SiH3OC(CH3)(CHC(CH3)(O))* on Mo(321) was studied in rev-vdW-DF2 (remark: a lower, chelated state may have been missed; some starts fell apart, so it may be short-lived), where its nearest surface Mo distance from adsorbate C equals 2.34 angstrom, its nearest surface Mo distance from adsorbate O equals 1.95 angstrom, its nearest surface Mo distance from adsorbate Si equals 2.48 angstrom, its nearest surface Mo distance from adsorbate H equals 1.81 angstrom, its maximum C–C bond distance in the adsorbate equals 1.51 angstrom and its longest intra-adsorbate C-O bond length equals 1.40 angstrom.